Calculated properties

With r2SCAN meta-GGA, we obtain for Mo at the Σ9 (114)[1-10] symmetric tilt grain boundary in fcc Ir (substituting for Ir 0.9 Å from the boundary plane, one solute atom per 1.25 nm²) (remark: this method missed its lab check) an impurity segregation energy with respect to the substitutional position in bulk Ir (negative = attractive) of -0.34 eV.

With r2SCAN meta-GGA, we obtain for Ru at the coherent interface of Ir(111) with Ru(0001) (substituting for Ir 3.3 Å from the interface plane, one solute atom per 0.77 nm², matched at 1:1 surface cells, rotated by 0°, Ru strained by 0.5% and 0.5%) (remark: not checked against measurements; an idealized interface, with no sites tried inside the Ru) an impurity segregation energy with respect to the substitutional position in bulk Ir (negative = attractive) of 0.05 eV.

Calculations on Cu at the coincidence interface of Ir(111) with Al-terminated α-Al2O3(0001) (one solute atom per 0.77 nm², matched at 3:1 surface cells, rotated by 30°, Al2O3 strained by -1.1% and -1.1%) with r2SCAN meta-GGA (remark: not checked against measurements; an idealized interface, with no sites tried inside the Al2O3; the cell's two interfaces act on each other across the thin layer) yield a minimum segregation energy over all sites, relative to a substitutional site in bulk Ir (negative if bound) of -0.42 eV.

With r2SCAN meta-GGA, we obtain for Mo at the coincidence interface of Ir(111) with Si-terminated 3C-SiC(111) (substituting on the most open Ir site, one solute atom per 0.77 nm², matched at 4:3 surface cells, rotated by 30°, SiC strained by 1.9% and 1.9%) (remark: not checked against measurements; an idealized interface, with no sites tried inside the SiC) an impurity segregation energy with respect to the substitutional position in bulk Ir (negative = attractive) of 0.09 eV.

Calculations on Mg segregant at the Ti-terminated Ir(111)/TiN(111) coincidence interface (one solute atom per 1.02 nm², matched at 16:13 surface cells, rotated by 13.9°, TiN strained by 0.8% and 0.8%) with r2SCAN meta-GGA (remark: not checked against measurements; an idealized interface, with no sites tried inside the TiN) yield a minimum segregation energy over all sites, relative to a substitutional site in bulk Ir (negative if bound) of -0.14 eV.

Calculations on Ni at the Ir(111)/β-Si₃N₄(0001) coincidence interface (one solute atom per 1.60 nm², matched at 25:3 surface cells, rotated by 30°, Si3N4 strained by 3.2% and 3.2%) with RPBE (remark: not checked against measurements; an idealized interface, with no sites tried inside the Si3N4) yield a minimum segregation energy over all sites, relative to a substitutional site in bulk Ir (negative if bound) of -0.46 eV.

Calculations on interfacial Ru at coincident Ir(111)/w-AlN(0001̄) (N-terminated) (one solute atom per 0.77 nm², matched at 4:3 surface cells, rotated by 30°, AlN strained by 1% and 1%) with DFT (PBEsol) (remark: not checked against measurements; an idealized interface, with no sites tried inside the AlN) yield a minimum segregation energy over all sites, relative to a substitutional site in bulk Ir (negative if bound) of 0.04 eV.

With rev-vdW-DF2, we obtain for Ru-doped Ir(111)/bilayer graphene coincidence interface (one solute atom per 0.83 nm², matched at 13:16 surface cells, rotated by 13.9°, graphene strained by -0.5% and -0.5%) (remark: not checked against measurements; an idealized interface, with no sites tried inside the graphene) a minimum segregation energy over all sites, relative to a substitutional site in bulk Ir (negative if bound) of -0.09 eV.